First-principles data

## reaction Ru(MeCp)2(g) + 24 H2O(g) → Ru(s) + 12 CO2(g) + 31 H2(g)
rev-vdW-DF2 results
remark: this method missed its lab check, putting depositions too far uphill
ΔE$_{rxn}$ (electronic): 10.92 eV
Gibbs free energy of reaction at 200 °C and 1 bar partial pressure of each gas: -3.58 eV
Gibbs free energy of reaction at 300 °C and 1 bar partial pressure of each gas: -5.47 eV
Gibbs free energy of reaction at 400 °C and 1 bar partial pressure of each gas: -7.45 eV

## reaction 2 MoOF4(g) + 2 NH3(g) → Mo(s) + MoO2F2(g) + N2(g) + 6 HF(g)
optB88-vdW//rev-vdW-DF2 results
remark: this method missed its lab check, putting depositions too far uphill
ΔE$_{rxn}$ (electronic): 4.06 eV
Gibbs free energy of reaction at 200 °C and 1 bar partial pressure of each gas: 1.19 eV
Gibbs free energy of reaction at 300 °C and 1 bar partial pressure of each gas: 0.65 eV
Gibbs free energy of reaction at 400 °C and 1 bar partial pressure of each gas: 0.10 eV